At the r²SCAN level, ScInN2 (R-3m) shows a C13 of 98.50 GPa, a C33 of 379.3 GPa, a C44 of 92.24 GPa, a Voigt-Reuss-Hill Poisson ratio ν_VRH of 0.255, a longitudinal sound velocity v_l (polycrystalline) of 7.394 km/s and a polycrystalline shear wave velocity of 4.238 km/s.
According to LDA, ordered Mg₀.₅Zn₀.₅Se (No. 156) has a C13 of 40.89 GPa, a C33 of 100.5 GPa and a C44 of 14.63 GPa.